Pr2(I2O6)(IO3)4 [P21/c]; r²SCAN; hole mass mh at 18 degrees from [10−1] 3.8 mₑ; hole mass mh at 19 degrees from [101] 7.9 mₑ; effective hole mass parallel to b 8.0 mₑ
CsCN3O6 [P21/c]; r²SCAN; energy spacing of the two uppermost valence bands 0.00 eV
RbPb2BiO4 [C2]; r²SCAN; electric field gradient (EFG) Vzz at rubidium nuclei 5.70 ×10²¹ V/m²; electric field gradient asymmetry η at the rubidium nucleus 0.55; absolute value of eQV_zz/h at the rubidium nucleus 18.4 MHz; frequency of the uppermost Rb NQR line 9.66 MHz; electric field gradient (EFG) Vzz at bismuth nuclei -72.9 ×10²¹ V/m²; electric field gradient asymmetry η at the bismuth nucleus 0.53
γ-Cu3SbS3; r2SCAN + spin-orbit coupling; spin-orbit-induced spin splitting in the valence band 24 meV; valence-band spin-splitting coefficient α 0.19 eV Å; spin splitting of the conduction band 19 meV
Mn2Rh9Zn [P4/mmm]; r²SCAN; maximum ρλ over the transport axes 10.3 ×10⁻¹⁶ Ω m²
Sr2FeInO5 [Cmc21]; HSE; maximum absolute local magnetic moment on Fe (atomic-sphere integration) 3.76 μ_B; maximum absolute local magnetic moment on O (atomic-sphere integration) 0.21 μ_B
K3PbIn3Br8 [R-3m]; r2SCAN+rVV10; computed E_gap 2.83 eV
Mg2PdSi [R3m]; r²SCAN; plasma frequency 6.08 eV; Fermi velocity vF (rms) 9.80 ×10⁵ m/s; figure of merit ρ0λ 13.2 ×10⁻¹⁶ Ω m²; plasma frequency along the direction where it is lowest 4.31 eV; ωp,max 6.80 eV; resistivity × MFP along the best axis 10.8 ×10⁻¹⁶ Ω m²
PdRhSe3 [R-3]; r²SCAN; CIE L* 77; colour parameter a* 2; b* value -1; CIELAB chroma 3
WRh2Pt [Amm2]; r²SCAN; G-modulus 125 GPa; modulus of elasticity in tension 330 GPa; Poisson coefficient 0.32; crystal density 16.8 g/cm³; K 308 GPa; universal anisotropy index A^U 0.11
C8H9IO2 [Cmc21]; r2SCAN+rVV10; compression modulus 11 GPa
Ca2Os2Si2C [C2/m]; r²SCAN; E_f -0.57 eV per atom